formula & symmetry & method & result \\
\hline
Ca$_3$Cu$_2$O$_4$Br$_2$ & #139 & r²SCAN+U+rVV10 & average volume per atom 15.7 Å³ per atom \\
Mg$_2$Zn$_3$Ge & #166 & r2SCAN meta-GGA & free-carrier plasma energy without interband screening 7.36 eV; smallest eigenvalue of the unscreened plasma frequency tensor 6.53 eV; lowest plasmon energy ħω_pl 13.09 eV; −ε$_1$/ε$_2$ at 633 nm 0.87; solar absorptivity of the opaque material 23 %; T$_{lum}$ (film thickness 10 nm) 15 % \\
LiSc$_3$Br$_8$ & #166 & r²SCAN+rVV10 & magnetisation μ$_{0M}$ 0.073 T; spin polarization of the density of states at the Fermi level 100 % \\
La$_2$Cu$_4$Zn$_3$In & #115 & r2SCAN meta-GGA & reflectivity (450 nm) 57 %; reflectivity (550 nm) 64 %; reflectivity (633 nm) 67 %; reflectivity (650 nm) 67 % \\
Ca3N4 & C2/m & r2SCAN meta-GGA & reflectivity (450 nm) 37 %; reflectivity (550 nm) 34 %; reflectivity (633 nm) 40 %; reflectivity (650 nm) 43 % \\
SrYSi$_3$ & #63 & r2SCAN meta-GGA & real permittivity ε′ at 633 nm -4.8; ε$_2$ at 633 nm 13 \\
Ca$_2$MnF$_6$ & #136 & r²SCAN+U shifted to the HSE06 gap & direct absorption onset at α = 1 μm⁻¹ 7.73 eV; theoretical onset energy in excess of the band gap E$_g$ 2.32 eV; direct absorption onset at α = 10 μm⁻¹ 9.07 eV; direct absorption coefficient at 589 nm 0.00 per μm; maximum theoretical PV efficiency for a 0.5-micrometer-thick absorber (direct absorption only) 0.0 % \\
Na$_2$GeIr$_2$S$_6$ & #12 & r2SCAN meta-GGA & V$_{zz}$ at the Na nucleus -0.28 ×10²¹ V/m²; η$_Q$(Na) 0.34; Na quadrupolar coupling magnitude 0.700 MHz; Na NQR frequency ν$_{NQR}$ (highest line) 0.357 MHz; V$_{zz}$ at the Ge nucleus 6.13 ×10²¹ V/m²; η$_Q$(Ge) 0.46 \\
K$_2$BaCd$_2$O$_4$ & #12 & r2SCAN meta-GGA & electron effective mass at 21° from [101] 0.32 m₀; effective electron mass m*$_e$ (∥ [10−1]) 0.68 m₀; electron effective mass along [010] 0.71 m₀ \\
Ag$_5$SbO$_5$ & #12 & r2SCAN meta-GGA & electron band mass 0.71 m₀ \\
Sc$_2$Zr$_3$Ni$_4$ & #14 & r2SCAN meta-GGA & 3d-projected electron count per Sc site in the occupied bands 1.8; mean energy of the filled scandium 3d states measured from the Fermi level -1.77 eV; 4d-projected electron count per Zr site in the occupied bands 3.2; mean energy of the filled zirconium 4d states measured from the Fermi level -2.16 eV; 3d-projected electron count per Ni site in the occupied bands 8.8; mean energy of the filled nickel 3d states measured from the Fermi level -2.31 eV \\
Y$_5$MgAl$_3$ & #193 & r2SCAN meta-GGA & Bader partial charge averaged over Y sites 1.27 e; Bader partial charge averaged over Mg sites 0.42 e; Bader partial charge averaged over Al sites -2.26 e \\
YSb$_3$Se$_6$ & #11 & r²SCAN + SOC & valence-band spin splitting 0.00 meV; valence-band spin-splitting constant 0.00 eV Å; spin splitting Δ$_{CB}$ 0.00 meV; SOC-induced spin-splitting parameter α (conduction band) 0.00 eV Å \\
Ba$_2$NiPt$_3$Sb$_4$ & #115 & r2SCAN meta-GGA & ρλ product along the least favorable axis 46.2 ×10⁻¹⁶ Ω m² \\
Na$_2$GaBS$_4$ & #82 & r2SCAN meta-GGA & m$_e$* in the ab plane 0.63 m₀; m$_e$* along c 0.66 m₀ \\
Sr$_8$CaP$_6$ & #148 & HSE06 hybrid DFT & theoretical E$_{gap}$ 1.23 eV \\